MgZnSe2 (R-3m), neutral Se interstitial, 28-atom cell; r²SCANh; calculated largest energy gap near the Fermi level: 2.128 eV; calculated occupied-unoccupied gap: 2.128 eV